Calculated properties

trigonal CMo2 in P-3m1, (10-10) plane strained biaxially by +1.5%, remaining dimensions unchanged by DFT-r2SCAN => average nearest-neighbour interatomic distance 2.118 Å, minimum first-shell distance around Mo 2.118 Å, longest Mo bond length in the first coordination shell 2.131 Å
Ge3TiO8 in P2/m by PET-OMAD-S (machine-learned potential) => bulk modulus B 224 GPa